First-principles data

We ran r²SCAN + Landauer transport on Ti at the Σ17 (410)[001] symmetric-tilt GB of fcc Cu (on Cu sites, solute coverage 3.79 atoms/nm²) (remark: this method missed its lab check on pure metals' clean boundaries; may not be converged) and found that its specific resistance added to the clean boundary's is 0.288 fΩ m², its specific resistance is 0.417 fΩ m², its mean electron reflection probability is 32.2 % and its Landauer conductance per area is 0.7706 ×10¹⁵ S/m².

We ran PBEsol + Landauer transport on H at the Σ9 (114)[1-10] symmetric tilt boundary in body-centred cubic W (interstitial, 1.17 solute atoms/nm²) (remark: the same calculation in r2SCAN missed its lab check on pure metals' clean boundaries; may not be converged) and found that its specific resistance added to the clean boundary's is -0.010 fΩ m², its specific resistance is 1.21 fΩ m², its mean electron reflection probability is 53.6 % and its Landauer conductance per area is 0.4418 ×10¹⁵ S/m².

When Ru substituting for Al at the Σ5 (310)[001] symmetric tilt grain boundary in θ-CuAl2 (1.1 solute atoms per nm²) is calculated with LAK + Landauer transport (remark: the same calculation in r2SCAN missed its lab check on pure metals' clean boundaries; may include another fault beside the boundary; may not be converged), the specific resistance added to the clean boundary's is 0.229 fΩ m², the specific resistance is 0.753 fΩ m², the mean electron reflection probability is 40.7 % and the Landauer conductance per area is 0.5398 ×10¹⁵ S/m².

When the Si-decorated Σ9 (114)[1-10] symmetric tilt grain boundary in fcc Ir (on Ir sites, solute coverage 0.8 atoms/nm²) is calculated with LAK + Landauer transport (remark: the same calculation in r2SCAN missed its lab check on pure metals' clean boundaries; a lower structure may exist; may not be converged), the specific resistance added to the clean boundary's is 0.032 fΩ m², the specific resistance is 0.602 fΩ m², the mean electron reflection probability is 54.8 % and the Landauer conductance per area is 0.9102 ×10¹⁵ S/m².

We ran LAK + Landauer transport on NiAl (CsCl structure) Σ3 (111)[1-10] STGB containing Ru substituted for Ni (solute coverage 3.52 atoms/nm²) (remark: the same calculation in r2SCAN missed its lab check on pure metals' clean boundaries; may not be converged) and found that its specific resistance added to the clean boundary's is 0.219 fΩ m², its specific resistance is 0.937 fΩ m², its mean electron reflection probability is 50.3 % and its Landauer conductance per area is 0.5364 ×10¹⁵ S/m².